At the r2SCAN meta-GGA level, a Ga atom (bonded to 4 O; 2.84 Å from the defect) at an O vacancy (charge 0; the missing O was bonded to 1 In and 2 Zn; nearest metals Zn at 1.9 Å, In at 1.9 Å, Zn at 2.3 Å, Ga at 2.8 Å and Ga at 3.0 Å) in am-InGaZnO4 (remark: such values missed their lab check; a learned potential made the glass) shows a ⁷¹Ga quadrupolar coupling constant C_Q of 17.0 MHz and an electric field gradient asymmetry parameter of 0.38.